Simulation summary

* PtAgCu<sub>6</sub> (space group P4/mmm), substitutional palladium impurity at the silver site (Pd<sub>Ag</sub>), 1 of 4 replaced: HSEsol average DOS within approximately ±0.4 eV of the Fermi level 0.190 states/eV per atom
* ScPt<sub>5</sub>Pd<sub>2</sub> (space group C2/m), substitutional nickel impurity at the platinum site (Ni<sub>Pt</sub>) (next to 8 Pt and 4 Sc), 1 of 20 replaced: PBEsol average DOS within approximately ±0.4 eV of the Fermi level 0.914 states/eV per atom, spin polarization near E<sub>F</sub> -3.13 %, M<sub>tot</sub> per cell 1.518 μB, max. atomic spin moment m<sub>s</sub> 0.550 μB
* Ir (iridium) (space group I4/mmm), rhenium at a substitutional site (Re<sub>Ir</sub>), 1 of 36 replaced: r2SCAN average DOS within approximately ±0.4 eV of the Fermi level 0.883 states/eV per atom
* HfRuCo<sub>4</sub> (space group F-43m): PBEsol average DOS within approximately ±0.4 eV of the Fermi level 1.287 states/eV per atom, spin polarization near E<sub>F</sub> -46.14 %, max. atomic spin moment m<sub>s</sub> 1.428 μB
* CoNiAuCuN (space group Pmmm): LDA average DOS within approximately ±0.4 eV of the Fermi level 0.830 states/eV per atom, spin polarization near E<sub>F</sub> -37.09 %, max. atomic spin moment m<sub>s</sub> 1.019 μB
* Bi<sub>2</sub>CuO<sub>4</sub> (copper bismuthate) (space group I4/mmm): BEEF-vdW average DOS within approximately ±0.4 eV of the Fermi level 0.309 states/eV per atom
* Y<sub>8</sub>CP<sub>3</sub>Se<sub>3</sub> (space group R-3m), neutral carbon self-interstitial (C<sub>i</sub>), 30 atoms/cell: SCAN+rVV10 average DOS within approximately ±0.4 eV of the Fermi level 0.392 states/eV per atom
* Au<sub>2</sub>CuZn<sub>4</sub> (space group R-3m): PBEsol (remark: doubtful) average DOS within approximately ±0.4 eV of the Fermi level 0.253 states/eV per atom
* Pd<sub>5</sub>Cu<sub>2</sub>Sb (space group C2/m), neutral vacancy on the antimony sublattice (V<sub>Sb</sub>), 32 atoms/cell: r2SCAN+SOC (remark: doubtful: the average over energy may be far from the value at the Fermi level itself, and can even change the other way) average DOS within approximately ±0.4 eV of the Fermi level 0.633 states/eV per atom
* Ta<sub>2</sub>WMoS<sub>8</sub> (space group P-6m2), substitutional niobium impurity at the tungsten site (Nb<sub>W</sub>), 1 of 4 replaced: MS1 average DOS within approximately ±0.4 eV of the Fermi level 0.397 states/eV per atom
* ZrTi2Te6 (space group P-31m): M06-SX average DOS within approximately ±0.4 eV of the Fermi level 0.241 states/eV per atom
* Ba<sub>2</sub>IrPtGe (space group P4/nmm): r2SCAN average DOS within approximately ±0.4 eV of the Fermi level 0.380 states/eV per atom
* Ba2Al (space group I4/mmm), Hg substituting for Al, 1 in 9: optB88-vdW average DOS within approximately ±0.4 eV of the Fermi level 0.871 states/eV per atom
* Ca<sub>2</sub>HfTaN<sub>4</sub> (space group P2/m), substitutional phosphorus impurity at the nitrogen site (P<sub>N</sub>) (next to 3 Ca, 2 Hf and 1 Ta), 1 of 16 replaced: MS-B86bl average DOS within approximately ±0.4 eV of the Fermi level 0.206 states/eV per atom
* Ba2CuAgAs2 (space group Amm2): LDA average DOS within approximately ±0.4 eV of the Fermi level 0.106 states/eV per atom
* Cr<sub>2</sub>InSe<sub>4</sub> (space group I4<sub>1</sub>/amd), substitutional zinc impurity at the indium site (Zn<sub>In</sub>), 1 of 4 replaced: HISS average DOS within approximately ±0.4 eV of the Fermi level 0.120 states/eV per atom, spin polarization near E<sub>F</sub> 98.59 %, M<sub>tot</sub> per cell 27 μB, max. atomic spin moment m<sub>s</sub> 3.619 μB